compound  system  method  shortest bond from adsorbate N to surface Ru [angstrom]
N2H4 adsorbed on Ru(0001), with a quarter layer of O in hcp hollows (2×2)  coverage 0.99 per nm², intact  rev-vdW-DF2  2.19